formula & system & method & remark & result \\
\hline
Si–C bond cleavage by aqueous HF2⁻ in the low-k organosilicate cluster model Si(OH)3-CH3 & no extra explicit waters, [etchant] = 1 mol/L, by an associative mechanism & DLPNO-CCSD(T)/CBS//B3LYP-D4 plus ωB97M-V/SMD solvation & this method missed its lab check; B3LYP-D4 and ωB97M-V disagree, so the saddle may be misplaced; with so few waters the barrier may be far off & Gibbs free energy barrier at 25 °C (largest rise from the reactants or any preceding minimum) 143.7 kJ mol⁻¹; base-10 logarithm of the per-bond Eyring rate in s⁻¹ at 25 °C and an etchant concentration of 1 mol L⁻¹ -12.4 \\
the aqueous cleavage of the Si-N bond of Si(SiH3)(NH2)2-NHSiH3 (a cluster model of silicon-rich nitride) by water (helped by H3PO4) & 3 further explicit waters, etchant at 1 mol/L, associative path & PBE0-D3(BJ)/SMD//B3LYP-D4 & this method missed its lab check; probably overstates the barrier, as another protonated group would leave first; another of the molecules may react from a side branch more easily; ωB97M-V's Si-N barriers are far below those from measured etch rates & Gibbs free energy barrier at 25 °C (largest rise from the reactants or any preceding minimum) 35.6 kJ mol⁻¹; base-10 logarithm of the per-bond Eyring rate in s⁻¹ at 25 °C and an etchant concentration of 1 mol L⁻¹ 6.6 \\
aqueous hydrolysis by water of the Zr-O bond in the zirconium silicate cluster model ZrF3-OSi(OH)3 & +3 explicit H2O, pure H2O, hydrolysis & LC-ωPBE-D3(BJ)/SMD//B3LYP-D4 & this method missed its lab check; the metal has fewer neighbors than in many solids, so may react far more easily than its film; the metal may hold too few waters; ωB97M-V's barriers on metals are below measured ones; forms with a further bridge, which can be much lower, were left out & Gibbs free energy barrier at 25 °C (largest rise from the reactants or any preceding minimum) 56.6 kJ mol⁻¹; log10 k (Eyring, per bond, k in s⁻¹, 25 °C, pure water) 2.9 \\
OH⁻/N(CH3)4⁺-driven aqueous cleavage of the Si-O bond in the SiO_xN_y model cluster Si(NH2)(OH)2-OSiH3 & 1 M pre-complexed etchant, +3 explicit H2O, associative route & ωB97M-V/C-PCM//B3LYP-D4 & this method missed its lab check & Gibbs free energy barrier at 25 °C (largest rise from the reactants or any preceding minimum) 47.7 kJ mol⁻¹; common logarithm of the transition-state theory (TST) rate per bond per second with 1 molar pre-associated etchant at 25 °C 4.4 \\